We ran TM on Fe12SiGe3 (Pm-3m) (remark: doubtful: it includes the strain energy of another functional's geometry) and found that its energy of mixing from Fe3Ge and Fe3Si in the Fm-3m structure is 2.229 meV/atom.